DFT results

Formula	Symmetry	System	Functional	Result	experiment
Pb₂SnSe₃	I4/mmm	-	r²SCAN	unit cell dimension a 4.335 Å; lattice constant c 18.39 Å; density ρ 7.402 g cm⁻³; average distance from each atom to its closest neighbor 3.034 Å; shortest interatomic contact 3.011 Å	-
1T-rhodium ditelluride	P3̄m1	-	GGA-PBEsol	unit cell dimension a 3.905 Å; lattice constant c 5.278 Å; density ρ 8.530 g cm⁻³; average distance from each atom to its closest neighbor 2.634 Å; shortest interatomic contact 2.634 Å	a = 3.92, c = 5.41 Å (CdI2 type, high-temperature form, quenched from 1200 C, X-ray diffraction), density 8.26 g/cm³ (X-ray density)
Sc3AlN4	R-3m	Cd substituting for Al, 1 in 4	r²SCAN	unit cell dimension a 3.155 Å; lattice constant c 30.57 Å; average distance from the dopant site to its 6 nearest neighbors 2.288 Å; atomic volume change ΔΩ/Ω0 3.002 %	-
ScGaO₃	R3c	Hg substitutional on Ga, 1 of 8 replaced	GGA-PBE	unit cell dimension a 5.279 Å; lattice constant c 14.23 Å; average distance from the dopant site to its 6 nearest neighbors 2.339 Å; atomic volume change ΔΩ/Ω0 3.839 %	-